According to transition-state theory on PBE0-D3(BJ)//ωB97M-V, the gas-phase reaction In(iPr-fmd)3 + H2O → In(OH)(iPr-fmd)2 + HiPr-fmd (iPr-fmd: N,N'-diisopropylformamidinato) (remark: not checked against measurements; the saddle lies below the separated products; the reactants first form a complex; the barrier from the reactants' complex may be much higher) has a log10 of the rate per molecule in s⁻¹ under 100 Pa of the co-reactant (200 °C) of 5.8, a log10 of the rate per molecule in s⁻¹ under 100 Pa of the co-reactant (300 °C) of 6.1 and a log10 of the rate per molecule in s⁻¹ under 100 Pa of the co-reactant (400 °C) of 5.6.